Crystal, Space group, Case, Functional, Remark, Surface energy [J/m^2]
NiSn2 (100) surface, Pnma, thickness t = 10.1 Å, HSE06 hybrid DFT, doubtful: it includes the strain energy of another functional's geometry, 0.9
NiSb2Tb (100) surface, P4/nmm, thickness t = 6.4 Å, MACE-MPA-0 (machine-learned potential), -, 0.8